First-principles data

[LDA] ordered Ga0.5Al0.5(100) surface (No. 39), d_slab = 4.6 Å: N(E) within ~0.2 eV of EF = 0.481 states/eV per atom
[GGA-PBEsol] NbTaC2 (P4/mmm), (110) surface, 11.1 Å film: N(E) within ~0.2 eV of EF = 0.352 states/eV per atom
[r²SCAN] intermetallic PdSn4(110) surface (No. 68), d_slab = 8.6 Å (remark: doubtful): N(E) within ~0.2 eV of EF = 0.370 states/eV per atom
[GGA-PBEsol] ordered MoAs0.5P0.5 (No. 31): N(E) within ~0.2 eV of EF = 0.535 states/eV per atom
[GGA-PBE] platinum telluride Pt3Te2 (No. 139), isolated sheet, layer count 4 (remark: doubtful): N(E) within ~0.2 eV of EF = 0.435 states/eV per atom
[GGA-PBE] intermetallic HfTi2 (No. 12): N(E) within ~0.2 eV of EF = 1.050 states/eV per atom
[GGA-PBE] intermetallic TaW(100) surface (No. 10), d_slab = 9.4 Å: N(E) within ~0.2 eV of EF = 0.833 states/eV per atom
[PW91] body-centered cubic gold(110) surface, d_slab = 4.7 Å: N(E) within ~0.2 eV of EF = 0.335 states/eV per atom